1. WSrO4 [P21/c]: DFT (r2SCAN) average Bader charge of Sr 1.71 e, average Bader charge of W 2.91 e, average Bader charge of O -1.15 e
2. Tl3CuBr9 [Cc]: r²SCAN+U+rVV10 average Bader volume of Tl 25.9 Å^3, average Bader volume of Cu 13.4 Å^3, average Bader volume of Br 36.8 Å^3
3. CoZr2Ge2 [C2/m]: DFT (r2SCAN) volume per atom 16.9 Å³/atom
4. Au2MgSrSi [I-4m2]: DFT (r2SCAN) N(EF) with SOC 0.46 per eV per atom